Simulation summary

## orthorhombic SrCaAsBr [Pmm2], constrained to the SrCaAsI lattice
rev-vdW-DF2 results
calculated E_g (direct): 0.705 eV

## 1T-hafnium(IV) sulfide [P-3m1]
optB88-vdW results
lowest q = 0 optical phonon frequency ν_opt (minus sign if imaginary): 146.8 cm^-1

## monoclinic Hf2ZrTi3H6 [Pm], uniaxial [001] strain of -1.2%
PBE results
near-Fermi-level density of states (DOS, window half-width ≈ 0.4 eV): 0.596 states/eV per atom
E(ε) − E(0): 0.948 meV/atom
axial stress under uniaxial loading (tensile positive): -2.037 GPa

## tetragonal Al2Cu [P4/mmm]
PBE results
remark: doubtful
average band velocity magnitude at E_F: 9.985 10⁵ m/s